DFT results

MACE-MPA-0 (machine-learned potential) gives a Ga-for-Al substitution (GaAl) in C11b Cr2Al (I4/mmm, tetragonal) (substitution level 1/9) a substitutional energy of 0.24 eV.

DFT-r2SCAN predicts that a Hf-for-Eu substitution (HfEu) in monoclinic europium orthoniobate (substitution level 1/4) (remark: doubtful: it includes the strain energy of another functional's geometry) has a substitutional energy of -2.24 eV.

SevenNet-0 (machine-learned potential) predicts that a Ga-for-Al substitution (GaAl) (7-fold site) in Ag2 Al7 Sr1 Y2 (R-3m, rhombohedral) (substitution level 1/28) has a substitutional energy of -0.08 eV.

DFT-HSE06 gives a La-for-Zr substitution (LaZr) in Ba2 O6 Ti1 Zr1 (Fm-3m, cubic) (substitution level 1/4) (remark: doubtful: it includes the strain energy of another functional's geometry) a substitutional energy of 5.20 eV.

r2SCAN+rVV10+SOC gives a Ru-for-Si substitution (RuSi) in Ni2 Si2 Zr1 (I4/mmm, tetragonal) (substitution level 1/10) a substitutional energy of 2.77 eV.

optB88-vdW gives a Bi-for-Si substitution (BiSi) (site 2 of 4) in ordered Sn0.2Si0.8 (C2/c, monoclinic) (substitution level 1/24) (remark: doubtful: it includes the strain energy of another functional's geometry) a substitutional energy of 1.16 eV.

r2SCAN+SOC predicts that Zr substituting for Ti (next to 12 Co and 4 Ti) in Ti3NbCo8 (Cm) (1 in 9) (remark: doubtful: it includes the strain energy of another functional's geometry) has a substitutional energy of 0.02 eV.

DFT-PBEsol gives a La-for-Ca substitution (LaCa) (site 1 of 3) in Ca5 P8 (C2/m, monoclinic) (substitution level 1/10) a substitutional energy of -0.04 eV.